We ran r²SCAN+rVV10 on the reaction CH3* → CH3(g) (desorption of a radical) at a surface As adatom on otherwise clean InAs(111)B-2×2 (a neighbouring As bears nothing, 1.92 nm² cell) (remark: not checked against measurements) and found that its desorption energy is 0.92 eV.
When the reaction CH3* → CH3(g) (desorption of a radical) at a surface In atom on InSb (110) surface, otherwise clean (a neighbouring Sb bears nothing, 1.80 nm² cell) is calculated with rev-vdW-DF2//r²SCAN+rVV10 (remark: not checked against measurements), the desorption energy is 1.26 eV.